Simulation summary

Q: What does optB86b-vdW on r2SCAN geometries give for dissolved Si in TaN [P-6m2] (rich limits set by the pure elements or spontaneous vacancies, ignoring other compounds) (remark: the same calculation in r2SCAN missed its lab check; this route is in doubt)?
A: The equilibrium Ea for Ta-vacancy-assisted diffusion from the ground-state site, Ta-rich is 6.86 eV and the equilibrium activation energy for diffusion by the Ta vacancy mechanism, relative to its most stable site (N-rich limit) is 3.65 eV.

Q: What does r2SCAN+rVV10 give for the etch step F2(g) → F (on a further Si) + F (on its neighbour Si and the site's own Ge), with the surface's Si-Ge (the named bond) parted (the first reaction of F2 near the Ge-Si back bond of (*Si)2(*SiF)GeF; Ge in place of the reacting Si atom) on Si(100)(2×1)-F, one F atop each dimer atom (1.18 nm² cell)?
A: The difference in zero-point energy between the transition state and the adsorbed state (TS minus adsorbed) is -0.02 eV, the change in zero-point energy from the separated reactants to the transition state is 0.00 eV, the zero-point energy correction to the pre-reaction adsorption energy is 0.02 eV and the zero-point vibrational energy correction to the reaction energy, separated reactants to product is 0.05 eV.

Task: estimate the ωB97M-V//ωB97X-D3(BJ) result for the gas-phase dissociation SnCl3(OSiMe3)⁻ → SnCl2(OSiMe3) + Cl⁻ (remark: not checked against measurements).
Answer: 0 K dissociation energy 2.34 eV

Task: estimate the RPBE//rev-vdW-DF2 result for the splitting of surface-bound NH into adsorbed hydrogen and nitrogen atoms on Al/Sc-terminated Al3Sc(111).
Answer: ETS − EIS, with the adsorbed reactant as initial state 1.78 eV